corundum-type Ti₂O₃ (R-3c), F_O, dopant: F, 16.7% / DFT (LDA) / density of states within about 0.4 eV of the Fermi level 0.435 states/eV per atom
BaRh6Ge4 (P-6m2) / DFT (LDA) / density of states within about 0.4 eV of the Fermi level 0.443 states/eV per atom
Pt₇Cu₅ (C2) / r2SCAN+rVV10 / density of states within about 0.4 eV of the Fermi level 0.858 states/eV per atom
ordered ZrTa₀.₅Nb₀.₅Te₄ (P-3m1), Sb_Te (site 1 of 4), sublattice concentration 1/24 / vdW-DF-C09 / density of states within about 0.4 eV of the Fermi level 0.519 states/eV per atom